Calculated properties

r2SCAN meta-GGA run on orthorhombic intermetallic PrCo2In in Pmma finished: average Pr Bader charge = 1.33 e, average Co Bader charge = -0.35 e, average In Bader charge = -0.63 e
r2SCAN+rVV10 run on monoclinic Cu2CdI2Br2 in P2 finished: Cu 3d PDOS per atom integrated over occupied states = 9.9, Cu 3d-band center vs. VBM (occupied states) = -1.09 eV, Cd 4d PDOS per atom integrated over occupied states = 10, Cd 4d-band center vs. VBM (occupied states) = -9.07 eV, I 5p PDOS per atom integrated over occupied states = 5.5, I 5p-band center vs. VBM (occupied states) = -3.25 eV
r2SCAN+rVV10 run on orthorhombic GeNb3Te6 in Pnma finished: hydrostatic bulk modulus = 32.0 GPa
r2SCAN meta-GGA run on tetragonal intermetallic Pt3Ga in I4/mcm finished: partial DOS of Pt 5d states at EF per eV and Pt atom = 0.63, partial DOS of Ga 4s states at EF per eV and Ga atom = 0.077, partial DOS of Ga 4p states at EF per eV and Ga atom = 0.070
r2SCAN + SOC run on NaTlMg2Cl8 in P2/m finished: magnitude of the valence-band spin splitting = 0.00 meV, k-linear spin-splitting coefficient of the valence band = 0.00 eV Å, CB spin splitting = 0.00 meV, linear spin-splitting coefficient of the conduction band = 0.00 eV Å
r2SCAN meta-GGA run on tetragonal intermetallic ScAg4Zn5 in P4/mmm (remark: metallic, and in good metals electrons carry most of the heat) finished: B/G = 3.02, longitudinal acoustic velocity = 4.17 km/s, sound velocity vT (shear mode) = 2.00 km/s, average acoustic velocity = 2.25 km/s, Debye temp. = 265 K, minimum phonon thermal conductivity = 0.71 W/(m·K)
r2SCAN+rVV10 run on RbSrPuBr6 in P-31c finished: volume per atom = 39.7 Å³ per atom
r2SCAN meta-GGA run on LaCuAgZn3 in P-6m2 finished: EFG Vzz (La) = 3.93 ×10²¹ V/m², electric field gradient asymmetry η at the lanthanum nucleus = 0.00, abs(CQ) for La = 19.6 MHz, highest La NQR frequency = 4.20 MHz, EFG Vzz (Cu) = -3.28 ×10²¹ V/m², electric field gradient asymmetry η at the copper nucleus = 0.00
r2SCAN meta-GGA run on cubic manganese vanadium sulfide (MnV4S8) in F-43m finished: EFG Vzz (Mn) = 0.00 ×10²¹ V/m², EFG Vzz (V) = -0.56 ×10²¹ V/m², electric field gradient asymmetry η at the vanadium nucleus = 0.00, abs(CQ) for V = 0.706 MHz, highest V NQR frequency = 0.151 MHz
r2SCAN meta-GGA run on monoclinic calcium aluminum silicide (Ca3Al4Si2) in C2/m finished: bulk modulus K = 53 GPa
r2SCAN meta-GGA run on Ag6F5 in C2/m finished: plasma frequency ωp = 2.41 eV, Fermi-surface rms average of vF = 4.80 ×10⁵ m/s, ρλ = 41.5 ×10⁻¹⁶ Ω m², minimum unscreened plasma frequency = 1.82 eV, ωp,max = 2.77 eV, resistivity–mean free path product along the best axis = 30.0 ×10⁻¹⁶ Ω m²
r2SCAN meta-GGA run on La2PtGa7 in P4mm finished: real part of the dielectric constant at a wavelength of 633 nm = -2.2, ε″(633 nm) = 27
r2SCAN meta-GGA run on orthorhombic intermetallic La3Pd3In2Sn in Amm2 finished: average interband dielectric loss factor ε″ over the 800–2500 nm band = 30
r2SCAN meta-GGA run on cubic zinc tantalum sulfide (ZnTa4S8) in F-43m finished: Zn 3d PDOS per atom integrated over occupied states = 10, Zn 3d-band center vs. VBM (occupied states) = -7.12 eV, Ta 5d PDOS per atom integrated over occupied states = 3.8, S 3p PDOS per atom integrated over occupied states = 4.6, S 3p-band center vs. VBM (occupied states) = -3.73 eV
r2SCAN+U+rVV10 run on monoclinic lead vanadium iodide (PbVI4) in C2/m finished: electron effective mass m* (in-plane) = 1.6 mₑ, DOS effective mass md* of the conduction band = 1.1 mₑ, NC (300 K) = 2.8e+19 cm^-3, energy offset of the next same-spin conduction band = 0.17 eV, energy separation to the opposite-spin conduction band minimum = 0.19 eV, hole eff. mass = 1.7 mₑ
r2SCAN+U shifted to the HSE06 gap run on monoclinic NaDyNiWO6 in P2_1 finished: refractive index n for 589 nm light polarised almost normal to the a–b plane = 2.14, index of refraction at 6° to the a-axis for a wavelength of 589 nm = 2.18, refractive index for 589 nm light polarised parallel to the b-axis = 2.20
r2SCAN meta-GGA run on rhombohedral potassium cadmium zinc phosphide (KCd2Zn2P3) in R-3m finished: C_abs/V of a small sphere in water (400–700 nm) = 5.3 μm²/μm³, C_abs/V of a small sphere in water (700–1350 nm) = 1.8 μm²/μm³
r2SCAN+U run on CoAm2O4 in P-1 finished: plasma frequency ωp = 1.63 eV, Fermi-surface rms average of vF = 1.78 ×10⁵ m/s, ρλ = 52.9 ×10⁻¹⁶ Ω m², minimum unscreened plasma frequency = 0.49 eV, ωp,max = 2.31 eV, resistivity–mean free path product along the best axis = 27.0 ×10⁻¹⁶ Ω m²
r2SCAN meta-GGA run on monoclinic hafnium molybdenum silicide (Hf2Mo3Si4) in P2_1/c finished: resistivity–mean free path product along the worst axis = 23.6 ×10⁻¹⁶ Ω m²
r2SCAN meta-GGA run on orthorhombic scandium niobium nitride (Sc2NbN3) in Pnma finished: bare conduction-electron plasma energy Ep = 5.36 eV, minimum unscreened plasma energy over polarizations = 3.89 eV, energy of the lowest plasmon mode = 2.35 eV, width of the transparency window above the plasmon = 0.01 eV, −ε′/ε″ (633 nm) = 2.0, percentage of solar radiation absorbed by an opaque slab = 35 %
r2SCAN meta-GGA run on YSc5S6 in C2/m finished: nearest-neighbour bond length d(Sc–S) = 2.57 angstrom, nearest-neighbour bond length d(Y–S) = 2.70 angstrom
r2SCAN meta-GGA run on CuNi2Co3S8 in R3m finished: nearest-neighbour bond length d(Ni–S) = 2.18 angstrom, nearest-neighbour bond length d(Cu–S) = 2.22 angstrom, nearest-neighbour bond length d(Co–S) = 2.23 angstrom
r2SCAN meta-GGA run on triclinic intermetallic Mg4Ag3Ga5 in P-1 finished: Fermi-level density of states = 0.28 per eV per atom
r2SCAN meta-GGA run on tetragonal intermetallic Sr4PtAg in P4/mmm finished: plasma frequency ωp = 3.14 eV, Fermi-surface rms average of vF = 4.82 ×10⁵ m/s, ρλ = 25.9 ×10⁻¹⁶ Ω m², minimum unscreened plasma frequency = 3.09 eV, ωp,max = 3.26 eV, resistivity–mean free path product along the best axis = 24.4 ×10⁻¹⁶ Ω m²
r2SCAN meta-GGA run on orthorhombic Zr2BC in Cmcm finished: nearest-neighbour B–B distance = 1.89 angstrom, nearest-neighbour bond length d(Zr–C) = 2.29 angstrom
r2SCAN meta-GGA run on orthorhombic intermetallic Mn3Fe3Ga2 in Pmmm finished: formation energy = -0.11 eV per atom
r2SCAN meta-GGA run on monoclinic tin(II) orthophosphate in C2/c, 119Sn Mössbauer resonance finished: ⟨δ⟩ relative to CaSnO3 or SnO2 = 3.61 mm/s
r2SCAN+rVV10 run on monoclinic dysprosium antimonide (Dy2Sb5) in P2_1/m finished: mean Dy Bader volume = 17.8 Å3, mean Sb Bader volume = 32.1 Å3
r2SCAN meta-GGA run on orthorhombic intermetallic Mg8Ir2Bi3 in Cmmm finished: mean Mg Bader volume = 7.7 Å3, mean Ir Bader volume = 51.9 Å3, mean Bi Bader volume = 44.4 Å3
r2SCAN+rVV10 run on monoclinic C6H5AlO6P2 in P2_1/c finished: formation energy = -1.17 eV per atom
r2SCAN meta-GGA run on tetragonal intermetallic Mn5FeCo4 in P4/mmm finished: CIE 1976 lightness = 75, CIELAB a* (+ red, − green) = 1, b* = -4, CIE 1976 a,b chroma = 5
r2SCAN+U+rVV10 run on monoclinic cesium sodium copper chloride (Cs2NaCu2Cl6) in C2/m finished: total magnetic moment per atom = 0.09 μB/atom